Relaxed structures from a DFT study of AlH(iPr-amd) adsorbed on Co(0001)

They can include metastable forms and reference structures, such as a clean host or a free molecule. Learned potentials proposed many of the starting structures, and made any amorphous part.

A slab (AlC8Co100H18N2, net moment 163.7 μB), relaxed in rev-vdW-DF2 with the first 50 atoms held:
129
Lattice="12.3913 0 0 -6.1956 10.7311 0 0 0 25" pbc="T T F"
Co 0 1.431 6
Co 2.478 1.431 6
Co 4.956 1.431 6
Co 7.435 1.431 6
Co 9.913 1.431 6
Co -1.239 3.577 6
Co 1.239 3.577 6
Co 3.717 3.577 6
Co 6.196 3.577 6
Co 8.674 3.577 6
Co -2.478 5.723 6
Co 0 5.723 6
Co 2.478 5.723 6
Co 4.957 5.723 6
Co 7.435 5.723 6
Co -3.717 7.87 6
Co -1.239 7.87 6
Co 1.239 7.87 6
Co 3.717 7.87 6
Co 6.196 7.87 6
Co -4.957 10.016 6
Co -2.478 10.016 6
Co 0 10.016 6
Co 2.478 10.016 6
Co 4.957 10.016 6
Co 1.239 0.715 8.001
Co 3.717 0.715 8.001
Co 6.196 0.715 8.001
Co 8.674 0.715 8.001
Co 11.152 0.715 8.001
Co 0 2.862 8.001
Co 2.478 2.862 8.001
Co 4.957 2.862 8.001
Co 7.435 2.862 8.001
Co 9.913 2.862 8.001
Co -1.239 5.008 8.001
Co 1.239 5.008 8.001
Co 3.717 5.008 8.001
Co 6.196 5.008 8.001
Co 8.674 5.008 8.001
Co -2.478 7.154 8.001
Co 0 7.154 8.001
Co 2.478 7.154 8.001
Co 4.957 7.154 8.001
Co 7.435 7.154 8.001
Co -3.717 9.3 8.001
Co -1.239 9.3 8.001
Co 1.239 9.3 8.001
Co 3.717 9.3 8.001
Co 6.196 9.3 8.001
Co 0.001 1.428 10.034
Co 2.487 1.426 10.037
Co 4.954 1.432 10.038
Co 7.43 1.434 10.042
Co 9.912 1.436 10.042
Co -1.24 3.581 10.044
Co 1.245 3.558 9.995
Co 6.19 3.575 10.039
Co 8.673 3.578 10.043
Co -2.483 5.723 10.044
Co -0.013 5.74 10.012
Co 7.433 5.723 10.032
Co -3.714 7.869 10.042
Co 6.183 7.86 10.033
Co -4.95 10.011 10.036
Co -2.474 10.012 10.049
Co -0.001 10.014 10.043
Co 2.469 10.023 10.033
Co 4.963 10.022 10.027
Co 3.716 3.605 10.081
Co 2.512 5.735 10.095
Co 4.934 5.721 10.088
Co -1.235 7.872 10.051
Co 1.255 7.858 10.065
Co 3.71 7.868 10.059
Co 1.18 4.961 11.87
Co 3.712 9.372 11.943
Co 1.235 0.706 11.97
Co 3.721 0.709 11.979
Co 6.194 0.717 11.986
Co 8.665 0.739 11.98
Co 11.157 0.737 11.975
Co 2.453 2.843 11.965
Co 4.964 2.846 11.983
Co -0.01 2.862 11.972
Co 7.432 2.865 11.981
Co 9.911 2.872 11.989
Co -1.232 5.017 11.997
Co 6.201 4.997 11.964
Co 8.677 5.012 11.979
Co 0.023 7.142 12.002
Co -2.471 7.154 11.989
Co 4.938 7.19 12.024
Co 7.435 7.155 11.958
Co -3.713 9.296 11.988
Co -1.232 9.291 11.992
Co 1.227 9.314 11.983
Co 6.209 9.311 11.957
Co 2.497 7.195 12.153
Co 3.696 4.936 12.318
N 3.88 7.223 13.684
Al 1.393 5.891 13.991
H 3.63 9.261 14.001
H 2.306 2.4 14.112
C 4.215 5.913 14.146
N 3.142 5.078 14.391
H 6.316 6.317 14.403
H 6.096 8.698 14.417
C 3.94 8.391 14.634
H 5.871 4.628 14.711
C 5.542 5.67 14.834
C 2.207 2.886 15.103
H 1.193 3.312 15.176
H 4.268 3.456 15.166
C 5.317 8.74 15.198
C 3.287 3.932 15.335
H 1.879 8.218 15.329
H 0.59 6.035 15.364
H 5.285 9.771 15.579
C 2.898 8.278 15.742
H 2.296 2.086 15.854
H 5.48 5.878 15.915
H 5.614 8.083 16.027
H 3.075 7.397 16.378
H 2.943 9.171 16.384
C 3.191 4.438 16.783
H 2.192 4.858 16.971
H 3.938 5.206 17.016
H 3.347 3.596 17.474
